DFT results

According to r2SCAN, InCd₂Y (space group P4/mmm, no. 123) has a room-temperature resistivity of 20.0 μΩ·cm.

At the r2SCAN level, NbPbS₂ (space group P6̄m2, no. 187) shows a room-temperature resistivity of 21.3 μΩ·cm.

At the r2SCAN level, calcium subnitride (Ca₂N) (space group R3̄m, no. 166) shows a room-temperature resistivity of 9.8 μΩ·cm.

At the r2SCAN level, CaCu2Ge2 (space group I4/mmm) shows a room-temperature resistivity of 9.9 μΩ·cm.

According to PBEsol, Ba3Ir4Ge4 (space group I-43m) has a room-temperature resistivity of 68.5 μΩ·cm.

At the r2SCAN level, Ti2ZnC (space group P63/mmc) shows a room-temperature resistivity of 28.5 μΩ·cm.

According to PBEsol, TlNa₃ (space group I4/mmm, no. 139) has a room-temperature resistivity of 28.7 μΩ·cm.

According to r2SCAN, ThNaH₄ (space group P4/mmm, no. 123) has a room-temperature resistivity of 30.3 μΩ·cm.

At the PBEsol level, Ni₂SrGe (space group R3̄m, no. 166) shows a room-temperature resistivity of 11.1 μΩ·cm.

According to PBEsol, L12 Ag₃Mg has a room-temperature resistivity of 3.0 μΩ·cm.

At the PBEsol level, Na4AlGe (space group P4/nmm) shows a room-temperature resistivity of 14.3 μΩ·cm.

At the r2SCAN level, HgBa (space group Pm3̄m, no. 221) shows a room-temperature resistivity of 23.1 μΩ·cm.

At the PBEsol level, NbN (space group P-62m) shows a room-temperature resistivity of 15.6 μΩ·cm. Experimentally, NbN (phase not stated) has a resistivity of 78 μΩ cm.

At the r2SCAN level, Ni₂La₂I (space group P2₁/m, no. 11) shows a room-temperature resistivity of 149.2 μΩ·cm.

At the PBEsol level, Pt₂NiZr (space group I4/mmm, no. 139) shows a room-temperature resistivity of 14.7 μΩ·cm.

According to r2SCAN, Ru₃Lu₃GeAs₂ (space group P6̄2m, no. 189) has a room-temperature resistivity of 14.3 μΩ·cm.

According to PBEsol, NbPbSe₂ (space group P6̄m2, no. 187) has a room-temperature resistivity of 35.7 μΩ·cm.

According to r2SCAN, Ta₂HfC₂ (space group R3̄m, no. 166) has a room-temperature resistivity of 12.5 μΩ·cm.

According to PBEsol, Cu₈KSe₂ (space group Cmmm, no. 65) has a room-temperature resistivity of 24.8 μΩ·cm.

According to PBEsol, Bi₂CuZr₆ (space group P6̄2m, no. 189) has a room-temperature resistivity of 65.5 μΩ·cm.

According to r2SCAN, Cu3Au-type Pt₃Ti has a room-temperature resistivity of 14.5 μΩ·cm.

According to PBEsol, Ba₂NaO (space group Cmme, no. 67) has a room-temperature resistivity of 29.4 μΩ·cm.

According to r2SCAN, YPd3H (space group P63/mmc) has a room-temperature resistivity of 9.2 μΩ·cm.

At the PBEsol level, MgNbNi2Sb2 (space group P-4m2) shows a room-temperature resistivity of 46.4 μΩ·cm.

At the r2SCAN level, PdLi₂Si (space group F4̄3m, no. 216) shows a room-temperature resistivity of 9.3 μΩ·cm.

At the r2SCAN level, MgPd2Sn (space group Fm-3m) shows a room-temperature resistivity of 10.1 μΩ·cm.

At the r2SCAN level, Al₅AgLi₂ (space group P4/mmm, no. 123) shows a room-temperature resistivity of 6.8 μΩ·cm.

According to r2SCAN, TiBH (space group R3̄m, no. 166) has a room-temperature resistivity of 11.8 μΩ·cm.

According to PBEsol, Pt₅YP (space group P4/mmm, no. 123) has a room-temperature resistivity of 17.4 μΩ·cm.

According to r2SCAN, Sn₂AlLa (space group Cmcm, no. 63) has a room-temperature resistivity of 35.4 μΩ·cm.

At the r2SCAN level, L10 CdPd shows a room-temperature resistivity of 3.3 μΩ·cm.

At the r2SCAN level, HfCuAl2 (space group P4/mmm) shows a room-temperature resistivity of 11.6 μΩ·cm.